Simulation summary

According to HSE12, Cs2Sr4BiSbO10 (C2/m) has a strong-absorption onset (α = 10 μm⁻¹) of 4.463 eV, an optical reflectance for 589 nm light of 9.461 %, a refractive index at 589 nm of 1.889, an absorption index k at 589 nm of 0.000, a refractive index at 193 nm of 2.182 and an absorption index k at 193 nm of 0.154. At the DFT-PBEsol level, Sc2BiY5O12 (P1) shows a strong-absorption onset (α = 10 μm⁻¹) of 3.904 eV, an optical reflectance for 589 nm light of 15.01 %, a refractive index at 589 nm of 2.265, an absorption index k at 589 nm of 0.000, a refractive index at 193 nm of 2.456 and an absorption index k at 193 nm of 1.350. Measurements on MoSi2 (C11b, I4/mmm) find a refractive index of 4.781 (single crystal, at 619.9 nm, along c, ellipsometry). According to DFT-HSE06, beta-MoSi2 has a strong-absorption onset (α = 10 μm⁻¹) of 1.683 eV, an optical reflectance for 589 nm light of 53.34 %, a refractive index at 589 nm of 6.087, an absorption index k at 589 nm of 1.397, a refractive index at 193 nm of 3.095 and an absorption index k at 193 nm of 3.788. At the LAK level, Mg4Se3O (Pm-3m) shows a strong-absorption onset (α = 10 μm⁻¹) of 4.058 eV, an optical reflectance for 589 nm light of 16.72 %, a refractive index at 589 nm of 2.383, an absorption index k at 589 nm of 0.008, a refractive index at 193 nm of 3.324 and an absorption index k at 193 nm of 1.424. At the mBEEF level, InZnNO (Pca2_1) shows a strong-absorption onset (α = 10 μm⁻¹) of 2.237 eV, an optical reflectance for 589 nm light of 17.27 %, a refractive index at 589 nm of 2.326, an absorption index k at 589 nm of 0.429, a refractive index at 193 nm of 2.074 and an absorption index k at 193 nm of 0.890. According to DFT-r2SCAN, SnGe2C4Si (I-4) has a strong-absorption onset (α = 10 μm⁻¹) of 3.981 eV, an optical reflectance for 589 nm light of 24.13 %, a refractive index at 589 nm of 2.931, an absorption index k at 589 nm of 0.006, a refractive index at 193 nm of 3.465 and an absorption index k at 193 nm of 2.877. According to PBE0, Al2AsN (Cm) has a strong-absorption onset (α = 10 μm⁻¹) of 3.987 eV, an optical reflectance for 589 nm light of 21.29 %, a refractive index at 589 nm of 2.713, an absorption index k at 589 nm of 0.000, a refractive index at 193 nm of 2.674 and an absorption index k at 193 nm of 2.256. According to DFT-PBEsol, Mg2Sn3GeO6 (Cm) has a strong-absorption onset (α = 10 μm⁻¹) of 2.365 eV, an optical reflectance for 589 nm light of 24.45 %, a refractive index at 589 nm of 2.955, an absorption index k at 589 nm of 0.059, a refractive index at 193 nm of 1.642 and an absorption index k at 193 nm of 1.402. At the DFT-HSE06 level, Ag3TeSe3F (R3m) shows a strong-absorption onset (α = 10 μm⁻¹) of 2.318 eV, an optical reflectance for 589 nm light of 24.20 %, a refractive index at 589 nm of 2.929, an absorption index k at 589 nm of 0.133, a refractive index at 193 nm of 1.963 and an absorption index k at 193 nm of 1.106. According to DFT-PBEsol, Al5GaN5P (R3) has a strong-absorption onset (α = 10 μm⁻¹) of 3.722 eV, an optical reflectance for 589 nm light of 20.56 %, a refractive index at 589 nm of 2.659, an absorption index k at 589 nm of 0.001, a refractive index at 193 nm of 2.849 and an absorption index k at 193 nm of 1.869. At the DD-r2SCANH level, CaTeMoO6 (P-42_1m) shows a strong-absorption onset (α = 10 μm⁻¹) of 5.119 eV, an optical reflectance for 589 nm light of 12.09 %, a refractive index at 589 nm of 2.066, an absorption index k at 589 nm of 0.000, a refractive index at 193 nm of 2.442 and an absorption index k at 193 nm of 0.738. At the GW (G0W0 from r2SCAN) level, CaSrGe4O10 (P1) shows a strong-absorption onset (α = 10 μm⁻¹) of 6.072 eV, an optical reflectance for 589 nm light of 8.949 %, a refractive index at 589 nm of 1.854, an absorption index k at 589 nm of 0.000, a refractive index at 193 nm of 2.181 and an absorption index k at 193 nm of 0.203. At the DSH level, LaScVAsO8 (I-4m2) shows a strong-absorption onset (α = 10 μm⁻¹) of 6.751 eV, an optical reflectance for 589 nm light of 9.175 %, a refractive index at 589 nm of 1.869, an absorption index k at 589 nm of 0.000, a refractive index at 193 nm of 2.365 and an absorption index k at 193 nm of 0.015. According to DFT-HSE06, SnSr2Ba2S5 (Cm) has a strong-absorption onset (α = 10 μm⁻¹) of 2.208 eV, a refractive index at 589 nm of 3.103, a refractive index at 193 nm of 2.087 and an absorption index k at 193 nm of 1.190. As measured, SnBaO3 (Pm-3m) has a refractive index of 2.35 (cubic perovskite, single crystal, at 355 nm). At the DFT-PBEsol level, cubic perovskite SnBaO3 shows a strong-absorption onset (α = 10 μm⁻¹) of 4.754 eV, an optical reflectance for 589 nm light of 15.34 %, a refractive index at 589 nm of 2.266, an absorption index k at 589 nm of 0.199, a refractive index at 193 nm of 2.492 and an absorption index k at 193 nm of 0.909. At the DD-r2SCANH level, AlInO3 (Cmc2_1) shows a strong-absorption onset (α = 10 μm⁻¹) of 6.621 eV, an optical reflectance for 589 nm light of 6.754 %, a refractive index at 589 nm of 1.702, an absorption index k at 589 nm of 0.000, a refractive index at 193 nm of 1.987 and an absorption index k at 193 nm of 0.113.